DFT results

At the LAK on r2SCAN geometries level, an In atom (bonded to 6 O; 3.75 Å from the defect) at an O vacancy (charge 0; the missing O was bonded to 2 In and 1 Ga; nearest metals In at 1.7 Å, In at 2.1 Å, Ga at 2.4 Å, Ga at 3.1 Å and Ga at 3.4 Å) in a-InGaZnO4 model prepared by cooling at 270 K/ps (remark: such values missed their lab check, which had only other elements; a learned potential made the glass; the structure isn't a minimum in HSE06) shows a quadrupole coupling C_Q of ¹¹⁵In of 110 MHz.